DFT results

Sr2AuN [Cmcm]; r²SCAN with spin–orbit coupling (remark: The undoped crystal's own electrons and holes change the coefficient by 10 μV/K or more up to 10²⁰ per cm³ at 300 K, up to 10²⁰ at 600 K and up to 10²¹ at 900 K, and the second set's often at heavier doping and lower temperature too. Those values, of which some even have their sign reversed, hang on the gap, and on giving electrons and holes the same relaxation time. r2SCAN can close a real gap); Seebeck coefficient Sb of the undoped material at 900 K -18 uV/K
SrCaZnSb2 [Cmc21]; HSE06 with spin–orbit coupling; intrinsic thermopower at 300 K -15 uV/K
ordered CaTe0.8S0.2 [Immm]; HSE06 with spin–orbit coupling; intrinsic thermopower at 900 K -263 uV/K
IrS2 [Pnma]; r²SCAN with spin–orbit coupling (remark: The undoped crystal's own electrons and holes change the coefficient by 10 μV/K or more up to 10¹⁸ per cm³ at 600 K and up to 10²⁰ at 900 K, and the second set's often at heavier doping and lower temperature too. Those values hang on the gap, and on giving electrons and holes the same relaxation time. r2SCAN usually makes a gap too narrow. HSE06 gives these bands a gap of 1.11 eV); Seebeck coefficient Sb of the undoped material at 300 K 398 uV/K; Seebeck coefficient Sb of the undoped material at 600 K 295 uV/K; Seebeck coefficient Sb of the undoped material at 900 K 238 uV/K; intrinsic c-axis thermopower at 300 K -293 uV/K; intrinsic c-axis thermopower at 600 K -257 uV/K; intrinsic c-axis thermopower at 900 K -203 uV/K
Ca2MgBi2 [Cmc21]; HSE06 with spin–orbit coupling; intrinsic thermopower at 600 K 8 uV/K
ordered InTe0.5Se0.5 [P-6m2]; HSE06 with spin–orbit coupling; intrinsic c-axis thermopower at 900 K 30 uV/K
CuAs3O8 [C2/m]; HSE06 with spin–orbit coupling; intrinsic thermopower at 600 K -701 uV/K; intrinsic thermopower at 900 K -497 uV/K
paraelectric SbSI [Pnma]; HSE06 with spin–orbit coupling; intrinsic a-axis thermopower at 900 K 163 uV/K; Seebeck coefficient Sb of the undoped material at 900 K -682 uV/K; intrinsic c-axis thermopower at 900 K -406 uV/K
Hf2ZrSe6 [C2/m]; r²SCAN with spin–orbit coupling (remark: The undoped crystal's own electrons and holes change the coefficient by 10 μV/K or more up to 10¹⁸ per cm³ at 600 K and up to 10¹⁹ at 900 K, and the second set's often at heavier doping and lower temperature too. Those values hang on the gap, and on giving electrons and holes the same relaxation time. r2SCAN usually makes a gap too narrow. HSE06 gives these bands a gap of 0.77 eV); thermoelectric power of the undoped crystal along its second-best conducting axis at 900 K -5 uV/K
LaCuOS [P4/nmm]; r²SCAN with spin–orbit coupling; intrinsic thermopower at 900 K -466 uV/K
CaSn4Se5 [Immm]; r²SCAN with spin–orbit coupling (remark: The undoped crystal's own electrons and holes change the coefficient by 10 μV/K or more up to 10¹⁸ per cm³ at 300 K, up to 10¹⁹ at 600 K and up to 10¹⁹ at 900 K, and the second set's often at heavier doping and lower temperature too. Those values hang on the gap, and on giving electrons and holes the same relaxation time. r2SCAN usually makes a gap too narrow. HSE06 gives these bands a gap of 0.23 eV); intrinsic c-axis thermopower at 300 K 46 uV/K; intrinsic c-axis thermopower at 600 K -2 uV/K; intrinsic c-axis thermopower at 900 K -28 uV/K
ordered Cd0.2Zn0.8Te [P3m1]; HSE06 with spin–orbit coupling; intrinsic c-axis thermopower at 900 K -933 uV/K